According to GGA-PBEsol, the point defect Fe_{i} in zircon (ZrSiO4) (in the energetically most favorable arrangement on its migration route) (remark: the supercell may bias an open shell's anisotropy; not checked against measurements) has a lowest principal value of the elastic dipole (positive if it expands the crystal) (charge +3, Fermi level at the valence band top) of 11.8 eV, a middle principal value of the elastic dipole (positive if it expands the crystal) (charge +3, Fermi level at the valence band top) of 12.9 eV and a highest principal value of the elastic dipole (positive if it expands the crystal) (charge +3, Fermi level at the valence band top) of 20.3 eV. According to ωB97X-D3(BJ), gaseous Mo(C2Me2)(CO)5⁺ (doublet, cation of: (2-butyne)pentacarbonylmolybdenum) has a Hirshfeld charge on the Mo atom of 0.34 e, a Hirshfeld charge on the 2-butyne ligand of 0.16 e, a least positive Hirshfeld charge on one carbonyl ligand of 0.07 e, a most positive Hirshfeld charge on one carbonyl ligand of 0.14 e, a Hirshfeld spin population on the Mo atom of 0.56 and a Hirshfeld spin population on the 2-butyne ligand of 0.19. According to r2SCAN on r2SCAN+rVV10 geometries, an F atom (in F5Mo; bonded to Mo, and to Zn of the surface; F-Mo 2.01 Å, F-surface Zn 1.94 Å) of reacted MoF6 (split into F5MoO (with O from the slab, on Zn) and F (on Zn)) on clean (10-10) surface of wurtzite ZnO (adsorbate coverage of 0.75 per nm²) (remark: other products may be lower) has a Bader charge of F (ground state) of -0.70 e, a Bader charge of F (with the core hole, counting its charge) of 0.00 e and an adsorbate's gain of Bader electrons with the core hole (which overstates the charge transfer) of 0.22. At the RPBE on r2SCAN geometries level, substitutional Au on the Ir site in amorphous Ir45Ta55 (avg. over sites) (remark: not checked against measurements; a learned potential made the glass; only 2 sites gave a value) shows a substitution energy (against bulk Au and bulk Ir) of 1.19 eV. At the LAK on r2SCAN geometries level, an In atom (bonded to 6 O; 2.75 Å from the defect) at interstitial H (charge -1; as a hydroxyl; nearest metals In at 2.5 Å, In at 2.7 Å, In at 2.8 Å, In at 3.2 Å and In at 3.3 Å) in amorphous indium gallium zinc oxide with an atomic ratio of In:Ga:Zn = 4:1:1 (remark: such values missed their lab check, which had only other elements; a learned potential made the glass; metals trap two of the electrons, and in HSE06 such forms are almost never as stable as charge +1; includes a lasting rearrangement of the glass) shows a quadrupole coupling C_Q of ¹¹⁵In of 214 MHz. According to HSE, the point defect Ca_{Al} in wurtzite aluminum nitride (charge 0, spin 1/2, about Cs symmetry, nucleus: N with 3 Al at 1.90 to 1.94 Å and 1 Ca at 2.22 Å, with the most spin) has a principal ¹⁴N hyperfine value (smallest in size) of -12.3 MHz, a principal ¹⁴N hyperfine value (middle in size) of -12.3 MHz, a principal ¹⁴N hyperfine value (largest in size) of 94.5 MHz and a core-polarization part of the isotropic ¹⁴N hyperfine coupling of -35.4 MHz. According to LDA, a bilayer of H-WSeTe (Se-W-Te from the bottom) sliding from AbA BaB to AbA CbC stacking (stacking listed bottom to top, anions in uppercase) (remark: not checked against measurements) has a peak interlayer shear stress (out of AbA BaB stacking) of 947 MPa. According to harmonic transition-state theory on rev-vdW-DF2, the reaction CH3OH* → CH3* + OH* on Rh(211) precovered with 1.7 (Cp) per nm² (1.78 nm² surface supercell) (remark: this method missed its lab check on clean surfaces' barriers; the layer rearranges into a higher form than its reference, and a lower one may exist; the search may have missed a lower arrangement of the layer) has a log10 of the forward rate constant in s⁻¹ (200 °C) of -3.0, a log10 of the forward rate constant in s⁻¹ (300 °C) of -0.2, a log10 of the forward rate constant in s⁻¹ (400 °C) of 1.8, a log10 of the backward rate constant in s⁻¹ (300 °C, per site at unit coverages) of -9.2 and a log10 of the reaction probability per collision from the gas (300 °C, if the layer doesn't block it) of -10.7. According to DD-r2SCAN, C_{O}–La_{Hf} in ordered Hf0.5Zr0.5O2 (space group Pc) (ordered alloy, lowest-energy configuration for each charge state) (remark: not checked against measurements) has a lowest principal value of the elastic dipole (positive if it expands the crystal) (charge +1, Fermi level at the valence band top) of 11.5 eV, a middle principal value of the elastic dipole (positive if it expands the crystal) (charge +1, Fermi level at the valence band top) of 20.0 eV and a highest principal value of the elastic dipole (positive if it expands the crystal) (charge +1, Fermi level at the valence band top) of 38.3 eV. According to rev-vdW-DF2 on r2SCAN+rVV10 geometries, a lone F atom on unsupported graphene having a 21.8° tilt boundary of pentagon-heptagon defects (remark: r2SCAN+rVV10 missed the one such barrier measured; bonds of the sheet break open; the atom probably desorbs more easily than it passes; partly strain, at r2SCAN+rVV10's lattice constant) has a barrier to pass through the sheet from where it lands of 5.16 eV. At the PBE0-D3(BJ)//ωB97X-D3(BJ) level, the gas-phase protolysis Cu(iPr-amd) + (CH3)2NNH2 → Cu(CH3N(CH3)NH) + HiPr-amd (HiPr-amd: N,N'-diisopropylacetamidine, iPr-amd: N,N'-diisopropylacetamidinate) (remark: the same calculation in ωB97M-V missed its lab check on transition metals' reaction enthalpies) shows a reaction enthalpy at 298 K of 36.4 kJ/mol. According to r²SCAN, O on S's site next to interstitial H in 2H-MoS2 (space group P63/mmc) (2H polytype, at the measured lattice, charge 0, Cs symmetry, local vibrational mode: the 3rd highest of 4, a bend or wag of H across its bond to O) has a share of the mode's kinetic energy (on the defect's H) of 0.83, a share of the mode's kinetic energy (on the defect's O) of 0.17 and an angle of the motion from the c axis (for the defect's H) of 77 degrees.